α-cristobalite SiO2 (101) with silanol number α_OH = 4.9 nm⁻² (single silanols), Sb atom (in C5H14OSbSeSi; bonded to O and Se, and to O of the surface) of the adsorbed product of the step O-Sb(OEt)2* + Se(SiMe3)2 → O-Sb(OEt)(Se(SiMe3))* + SiMe3(OEt) (earlier: Sb(OEt)3 binds at O-H and loses OEt as EtOH), θ = 0.61 nm⁻² | HSE06 ΔSCF on r²SCAN+rVV10 geometries (remark: not checked against measurements; the product may have lower forms; less sure, as electrons probably drifted into a level that the hole pulls down) | core-level Sb 3d5/2 binding-energy shift (relative to Sb bonded to 3 O in gaseous Sb(OEt)3) -0.04 eV